We ran PET-OMat-S (machine-learned potential) on TiFe3Co2 (Cmmm) (-2% biaxial strain in the (010) plane) and found that its energy relative to the unstrained cell is 9.048 meV/atom and its mean in-plane stress, positive in tension is -6.304 GPa.

When AgBiCrMoO8 (I-4) (-1% biaxial strain in the (110) plane) is calculated with CHGNet 0.3.0 (machine-learned potential), the energy relative to the unstrained cell is 0.775 meV/atom and the mean in-plane stress, positive in tension is -0.855 GPa.

When Cd7ZnS8 (P3m1) (+1.6% biaxial strain in the (11-20) plane, other dimensions held) is calculated with PET-OMat-S (machine-learned potential), the energy relative to the unstrained cell is 4.837 meV/atom and the mean in-plane stress, positive in tension is 1.849 GPa.

When a two-dimensional (2D) nanosheet of WSeTe (-2.4% biaxial strain in its plane) is calculated with Stillinger-Weber (force field), the energy relative to the unstrained cell is 15.81 meV/atom and the mean in-plane stress, positive in tension is -3.285 N/m.